Simulation summary

bcc Mo(110) / P63/mmc Al3Ir(11-20) junction, listed from the bottom up, matched at 9:1 surface cells, strained by up to 2.8%, close-packed rows parallel | DFT-r2SCAN (remark: an idealized interface) | areal Bader charge density of the bottom Mo -2.3 e/nm² | upper-Al3Ir net Bader charge per unit area 2.3 e/nm²
bcc-Mo(110)/TiN/bcc-Mo(110) with a roughly 15 Å melt-quenched TiN layer, the lowest in energy of 3 small samples, listed from the bottom up, close-packed rows parallel | DFT-r2SCAN (remark: a learned potential made the glass) | areal Bader charge density of the bottom Mo 1.5 e/nm² | areal Bader charge density of the TiN -5.3 e/nm² | areal Bader charge density of the top Mo 3.9 e/nm²
bcc Mo(110) / 15 atomic planes of O-terminated monoclinic MoO2(010) / bcc Mo(110) junction, listed from the bottom up, matched at 12:3:12 surface cells, strained by up to 2.8%, each crystal's close-packed rows turned from the last one's by 12° then 12° | DFT-r2SCAN (remark: an idealized interface; a layer is distorted or partly rebuilt) | areal Bader charge density of the bottom Mo 5.1 e/nm² | areal Bader charge density of the MoO2 -10.1 e/nm² | areal Bader charge density of the top Mo 5.0 e/nm²
the bcc Mo(110) / about 20 Å of melt-quenched TaN / bcc Mo(110) junction, the lowest in energy of 3 small samples, listed from the bottom up, close-packed rows parallel | DFT-r2SCAN (remark: a learned potential made the glass) | areal Bader charge density of the bottom Mo 2.8 e/nm² | areal Bader charge density of the TaN -6.2 e/nm² | areal Bader charge density of the top Mo 3.4 e/nm²
bcc Mo(110) / B32 LiAl(110) junction, listed from the bottom up, matched at 4:1 surface cells, strained by up to 0.3%, close-packed rows parallel | DFT-r2SCAN (remark: an idealized interface) | areal Bader charge density of the bottom Mo -4.4 e/nm² | upper-LiAl net Bader charge per unit area 4.4 e/nm²
interface between bcc Mo(110) and CsCl-structured OsSi(110), listed from the bottom up, matched at 11:6 surface cells, strained by up to 1.4%, each crystal's close-packed rows turned from the last one's by 9° | DFT-r2SCAN (remark: an idealized interface) | areal Bader charge density of the bottom Mo 2.8 e/nm² | upper-OsSi net Bader charge per unit area -2.8 e/nm²
bcc Mo(001) / Al-terminated CsCl-type NiAl(001) junction, listed from the bottom up, matched at 4:5 surface cells, strained by up to 0.8%, each crystal's close-packed rows turned from the last one's by 27° | DFT-r2SCAN (remark: an idealized interface) | areal Bader charge density of the bottom Mo -4.4 e/nm² | upper-NiAl net Bader charge per unit area 4.4 e/nm²
the bcc Mo(110) / 1 atomic plane of bcc Ta(110) / bcc Mo(110) junction, listed from the bottom up, strained by up to 3.1%, close-packed rows parallel | DFT-r2SCAN (remark: an idealized interface) | areal Bader charge density of the bottom Mo -2.2 e/nm² | areal Bader charge density of the Ta 4.5 e/nm² | areal Bader charge density of the top Mo -2.2 e/nm²